DFT results

Crystal & Symmetry & System & Theory & Remark & Result \\
\hline
orthorhombic Pd$_{3}$CuZn & Cmcm & (001) surface, slab thickness = 8.1 Å & HSE12s & doubtful: it includes the strain energy of another functional's geometry & surface formation energy 1.34 J m-2 \\
Rb4IrO4 & C2/m & (010) surface, 6.5 Å film & HSE03 & - & maximum atom-resolved spin moment 1.392 μ_B \\
rhombohedral Ti$_{3}$N & R$\bar{3}$c & - & HSE06 & - & density of states N(E) averaged over approximately E$_{F}$ ± 0.4 eV 0.491 states/eV per atom \\
monoclinic Cu$_{8}$Al$_{3}$ & C2/m & - & vdW-DF3-opt1 & doubtful: it includes the strain energy of another functional's geometry & formation energy -0.20 eV per atom \\
tetragonal Cd$_{4}$OF$_{6}$ & P4$_{2}$/nmc & neutral F vacancy (V$_\text{F}$) (site 1 of 2), 44-atom supercell & HSE06 & - & computed width of the largest electronic gap close to E$_{F}$ 3.262 eV; computed E$_{LUMO}$ − E$_{HOMO}$ 0.000 eV \\
monoclinic Ti$_{2}$Mo$_{3}$Si$_{3}$ & C2/c & - & HSE06 & - & density of states N(E) averaged over approximately E$_{F}$ ± 0.4 eV 0.437 states/eV per atom \\
orthorhombic ZrSi$_{2}$C$_{3}$ & Pmm2 & neutral C-on-Si antisite defect (C$_\text{Si}$) (site 3 of 3), 24-atom supercell, elemental reference states & LDA & doubtful: it includes the strain energy of another functional's geometry & formation energy E$_{f}$ 5.15 eV \\
orthorhombic Ti$_{3}$Ru$_{3}$Ni$_{2}$Al$_{2}$ & Amm2 & (010) surface, slab thickness = 8.3 Å & WC & - & work function 4.24 eV \\